- TiCrRu5Ir (Amm2, orthorhombic): r2SCAN+SOC computed VBM–CBM gap 0.0 eV